Calculated properties

Mg4Hg4SeSTe6 (Cm) / PET-OMat-S (machine-learned potential) / energy of formation: -0.5 eV per atom
trigonal Pb$_6$STe$_5$ (P-3m1) / optPBE-vdW (remark: doubtful: it includes the strain energy of another functional's geometry) / energy of formation: -0.5 eV per atom
monoclinic BaIrPtS$_4$O$_2$ (C2) / PBEsol / energy of formation: -0.8 eV per atom
hexagonal TiCu$_2$ (P6/mmm) / optB86b-vdW (remark: doubtful: it includes the strain energy of another functional's geometry) / energy of formation: -0.1 eV per atom
BaSrZnSeO6 (F-43m) / PBEsol / energy of formation: -1.8 eV per atom
trigonal Sc$_2$Ir$_3$Ga (P-3m1) / PET-MAD-S 1.6 (machine-learned potential) / energy of formation: -1.0 eV per atom
monoclinic In$_3$PAs$_2$ (Pm) / r2SCAN / energy of formation: -0.4 eV per atom
hexagonal Sc$_3$Sn$_3$Si$_2$ (P-62m) / PBEsol / energy of formation: -0.5 eV per atom
rhombohedral CdZn$_4$S$_2$Te$_3$ (R3m) / PBEsol / energy of formation: -0.5 eV per atom
tetragonal YCu$_2$Ga$_2$ (P4/nmm) / PET-OMat-S (machine-learned potential) / energy of formation: -0.4 eV per atom
tetragonal Pt$_3$In (I4/mmm) / r2SCAN / energy of formation: -0.4 eV per atom
CrIr2 (Cmcm) / PBEsol / energy of formation: -0.2 eV per atom
orthorhombic Pb$_8$Mg$_2$Te$_5$SSe$_4$ (Amm2) / SCAN+rVV10 (remark: doubtful: it includes the strain energy of another functional's geometry) / energy of formation: -0.5 eV per atom
monoclinic La$_6$GeTe$_3$S$_2$ (C2/m) / r2SCAN / energy of formation: -1.9 eV per atom
In2Sn5 (Immm) / r2SCAN (remark: doubtful: it includes the strain energy of another functional's geometry) / energy of formation: 0.2 eV per atom
orthorhombic V$_2$FePt$_3$ (Cmmm) / PET-OMat-S (machine-learned potential) (remark: not the ground state) / energy of formation: -0.4 eV per atom